{"compound": "2H-zinc sulphide", "system": "-3.6% uniaxial strain parallel to [11-20]", "lab value": "unstrained ZnS (2H, P63mc): band gap = 3.91 eV (2 K, gap at Gamma)", "method": "HSE06@PBE", "calculated smallest direct gap [eV]": 3.321}
{"compound": "wurtzite gallium(III) nitride", "system": "P = 16 GPa", "lab value": "GaN (hexagonal, P63mc) at ambient pressure: band gap = 3.4 eV", "method": "LDA", "calculated smallest direct gap [eV]": 2.445}